First-principles data

Crystal, Space group, Case, Theory, Remark, Formation enthalpy [eV/atom]
Sn₅GeS₃Se₃, -, 2D form, PET-MAD-S 1.6 (machine-learned potential), doubtful: it relaxed to a cell whose proportions differ from the given one's by over 8%, -0.36
rhombohedral LiGaSe₂, #160, -, PBE, -, -0.82